DFT results

Calculations on a La atom occupying a Hf lattice site neighboring a Mg atom occupying a Hf lattice site in ordered Hf0.5Zr0.5O2 (Pc, No. 7) (polar orthorhombic phase, Hf and Zr in alternate (001) planes, charge 0, spin 1/2, about C1 symmetry, nucleus: Zr with 7 O at 2.05 to 2.27 Å, 2.09 Å from the atom with the most spin) with HSE06 (remark: a lower, rearranged state exists; the isotropic part lacks core polarization) yield a ⁹¹Zr dipolar hyperfine term T (A∥ = a_iso + 2T) of 0.48 MHz.